We ran r2SCAN+rVV10 on Ba2TeS (P63/mmc) and found that its shortest Ba–S distance is 3.24 Å and its shortest Ba–Te distance is 3.48 Å.
When CeMgSn2 (I-42m) is calculated with r2SCAN meta-GGA, the d_NN(Sn–Sn) is 2.94 Å, the shortest Mg–Sn distance is 3.05 Å and the shortest Ce–Sn distance is 3.23 Å.
When Ta2TeSe3 (P-6m2) is calculated with r2SCAN+rVV10, the shortest Ta–Se distance is 2.61 Å and the shortest Ta–Te distance is 2.77 Å.
When GeHF5 (Cc) is calculated with r2SCAN+rVV10, the shortest H–F distance is 0.97 Å and the shortest Ge–F distance is 1.69 Å.
We ran r2SCAN+U on PbFeCr2F8 (P-1) and found that its shortest Cr–F distance is 1.96 Å, its shortest Fe–F distance is 2.03 Å and its shortest Pb–F distance is 2.44 Å.
We ran r2SCAN meta-GGA on CaPdPtGe2 (P4/nmm) and found that its shortest Pt–Ge distance is 2.46 Å, its shortest Pd–Ge distance is 2.52 Å and its shortest Ca–Pt distance is 3.29 Å.
When TlBi(SO4)2 (R-3) is calculated with r2SCAN meta-GGA, the shortest S–O distance is 1.45 Å, the shortest Bi–O distance is 2.36 Å and the shortest Tl–O distance is 3.04 Å.
When Chevrel phase MgMo6S8 is calculated with r2SCAN meta-GGA, the shortest Mg–S distance is 2.42 Å and the shortest Mo–S distance is 2.42 Å.
When Rb3P2Cl9 (P-3m1) is calculated with r2SCAN+rVV10, the shortest P–Cl distance is 2.23 Å and the shortest Rb–Cl distance is 3.38 Å.
We ran r2SCAN+rVV10 on Y5BTe4 (I4) and found that its shortest Y–B distance is 2.57 Å and its shortest Y–Te distance is 3.05 Å.
When WPt5 (P-62m) is calculated with r2SCAN meta-GGA, the d_NN(Pt–Pt) is 2.73 Å and the shortest W–Pt distance is 2.77 Å.
We ran r2SCAN+rVV10 on C9H11AlO2S (P-1) and found that its shortest H–C distance is 1.08 Å, its shortest C–O distance is 1.26 Å, its d_NN(C–C) is 1.39 Å, its shortest C–S distance is 1.76 Å and its shortest Al–O distance is 1.83 Å.
When LiPuZrSe4 (Imma) is calculated with r2SCAN+rVV10, the shortest Li–Se distance is 2.55 Å, the shortest Zr–Se distance is 2.68 Å and the shortest Pu–Se distance is 2.88 Å.
We ran r2SCAN+rVV10 on CsPbAsS4 (P21) and found that its shortest As–S distance is 2.16 Å, its shortest Pb–S distance is 2.96 Å and its shortest Cs–S distance is 3.47 Å.
We ran r2SCAN meta-GGA on Zr4Ti (Ibam) and found that its d_NN(Ti–Ti) is 2.84 Å and its shortest Zr–Ti distance is 2.90 Å.
When C2H10Cr2N2O7 (C2/c) is calculated with r2SCAN+U+rVV10, the shortest N–H distance is 1.03 Å, the shortest H–C distance is 1.09 Å and the shortest Cr–O distance is 1.61 Å.
We ran r2SCAN meta-GGA on MoCrRh2 (I4/mmm) and found that its shortest Cr–Rh distance is 2.70 Å and its shortest Mo–Rh distance is 2.70 Å.
When Na3Ag2SbO6 (C2/m) is calculated with r2SCAN meta-GGA, the shortest Sb–O distance is 1.99 Å, the shortest Ag–O distance is 2.20 Å and the shortest Na–O distance is 2.31 Å.
We ran r2SCAN meta-GGA on NaCu2CmF8 (I422) and found that its shortest Cu–F distance is 1.89 Å, its d_NN(Cm–F) is 2.36 Å and its shortest Na–F distance is 2.41 Å.
We ran r2SCAN meta-GGA on CaHfZn (P4/nmm) and found that its shortest Hf–Zn distance is 2.84 Å and its shortest Ca–Zn distance is 3.17 Å.
When YCo (Pm-3m) is calculated with r2SCAN meta-GGA, the shortest Y–Co distance is 2.94 Å.
When Sc2ZrNi2 (P4/mbm) is calculated with r2SCAN meta-GGA, the d_NN(Ni–Ni) is 2.34 Å, the shortest Zr–Ni distance is 2.55 Å and the shortest Sc–Ni distance is 2.83 Å.
We ran r2SCAN meta-GGA on K8Cr4UO18(NO3)2 (P-1) and found that its shortest N–O distance is 1.25 Å, its shortest Cr–O distance is 1.61 Å, its shortest U–O distance is 1.81 Å and its shortest K–O distance is 2.67 Å.
We ran r2SCAN+rVV10 on Yb2Cu3(TeO3)4Cl4 (P-1) and found that its shortest Te–O distance is 1.89 Å, its shortest Cu–O distance is 1.92 Å, its shortest Yb–O distance is 2.25 Å and its shortest Cu–Cl distance is 2.26 Å.